DFT results

DD-RSH-CAM predicts that Y_Hf in 1T-hafnium disulfide (P-3m1) has a distance from the Y atom to its nearest neighbour, S (charge -1) of 2.66 Å and a displacement of the Y atom from the lattice site (charge -1) of 0.00 Å.